Calculated properties

low quartz (SiO2), complex formed by C substituting for Si and B substituting for Si, charge 0, spin 1/2, about C1 symmetry, nucleus: B with 3 O at 1.36 to 1.37 Å, part of the defect, 3.97 Å from the atom with the most spin by DD-PBE0 on HSE06 geometries -> isotropic ¹¹B hyperfine coupling a 0.00 MHz, axial ¹¹B hyperfine coupling b (A∥ = a + 2b) 0.37 MHz, quadrupole coupling eQVzz/h of ¹¹B 3.52 MHz, net spin on the atom (in its Voronoi cell) 0.000 electrons